Computed values

Compound, Case, Method, Remark, Result
reaction Mo(Cp)* + H* → Mo* + CpH* on Si-terminated hexagonal MoSi2(10-11), -, optB88-vdW//rev-vdW-DF2, this method puts whole depositions too far uphill, energy of reaction with all species adsorbed separately 1.81 eV
diamond cubic silicon, "oxygen on a lattice site (O_{Si}), uncharged defect, oxygen relaxed away from the ideal site, effectively an interstitial with an adjacent vacancy", r2SCAN + T-matrix, not checked against measurements, resonance frequency for phonon scattering 2.1 THz